First-principles data

Formula & Space group & Theory & Result \\
\hline
monoclinic SrBiCuOSe2 & P2_1/m & DFT-r2SCAN & unsigned quadrupole coupling constant (QCC) of Bi 410 MHz; highest Bi NQR frequency 67.9 MHz; principal component of the electric field gradient at the copper site -1.87 ×10²¹ V/m²; EFG asymmetry parameter η at the Cu site 0.78; unsigned quadrupole coupling constant (QCC) of Cu 9.96 MHz; highest Cu NQR frequency 5.46 MHz \\
CsAuBrCl2 & I4/mmm & r²SCAN+rVV10 & electron DOS effective mass 1.8 m0; effective density of states in the conduction band at room temperature 6.3e+19 cm⁻³; splitting between the lowest and second-lowest conduction bands 2.78 eV; hole mass 0.26 m0; density-of-states mass md* for holes 0.94 m0; effective density of states at the valence band edge at room temperature 2.3e+19 cm⁻³ \\
tetragonal Cu2MnSnTe4 & I-42m & r²SCAN+rVV10 & bulk modulus 51 GPa \\
orthorhombic Y2NiSb & Pnma & DFT-r2SCAN & electron occupation of the 5p subshell per antimony atom 3.9; centre of gravity of the occupied Sb 5p states with respect to the Fermi energy -3.19 eV \\
monoclinic Na3PmAc2Te6 & C2/m & r²SCAN+rVV10 shifted to the HSE06 gap & long-wavelength limit of the optical refractive index n∞ 2.53; high-frequency relative permittivity 6.41; refractive index at 589 nm 2.82; long-wavelength birefringence 0.118; birefringence Δn at 589 nm 0.185; energy at which direct absorption first reaches 1 per micrometre 2.77 eV \\
tetragonal Li2NpF8 & I4/mmm & DFT-r2SCAN & closest Np–F contact distance 2.11 angstrom; closest Li–F contact distance 2.23 angstrom \\
triclinic ScMn11B & P1 & DFT-r2SCAN & DOS at EF 0.55 per eV per atom \\
hexagonal Y4Au9Al13 & P-6m2 & DFT-r2SCAN & imaginary part of the dielectric constant due to interband transitions at 3 eV 16; imaginary part of the dielectric constant due to interband transitions at 5 eV 6.4 \\